SiO2(101) (α-cristobalite, 4.9 single silanols/nm²), band of the Si-O stretch of OH bonded to Si (mixed with the bend of OH bonded to Si; motion of the slab's own bonds; 4 modes per cell) at the reacting site before the step O-H* + Ru(EtCp)(dmpd) → O-Ru(EtCp)* + Hdmpd (dmpd = 2,4-dimethylpentadienyl), 1.6 nm² surface cell
functional: rev-vdW-DF2
⟨d⟩ of the stretching bonds: 1.644 Å

otherwise H-covered Si(110), band of the Si-C stretch of CH3 bonded to Si (mixed with the wag of SiH2 bonded to C and Si; one mode per cell) at the reacting site after the step SiH3CH3(g) → SiH2CH3* + H* (at two bonded surface atoms (bare Si and bare Si)), 1.3 nm² cell
functional: rev-vdW-DF2
remark: the product may have lower forms
⟨d⟩ of the stretching bonds: 1.886 Å